Calculated properties

We ran r2SCAN+rVV10 on monoclinic Zr5Mo11TcSbO48 (space group Cm) and found that its bulk modulus K is 38 GPa.

When orthorhombic AlZr6N4 (space group Cmcm) is calculated with r2SCAN, the bulk modulus K is 189 GPa.

We ran r2SCAN on orthorhombic Pd5Au2Hg2Sb (space group Cmmm) and found that its bulk modulus K is 132 GPa.

When alpha-BaAl2Ge2 is calculated with r2SCAN+rVV10, the bulk modulus K is 60 GPa.

We ran r2SCAN on tetragonal Nb6W5Pd (space group P4/mmm) and found that its bulk modulus K is 235 GPa.

We ran r2SCAN on orthorhombic Y3Pd3Ga8 (space group Immm) and found that its bulk modulus K is 102 GPa.

We ran r2SCAN+rVV10 on cubic SnSeS (space group F-43m) and found that its bulk modulus K is 44 GPa.

When triclinic Pa2GeO6 (space group P-1) is calculated with r2SCAN+rVV10, the bulk modulus K is 107 GPa.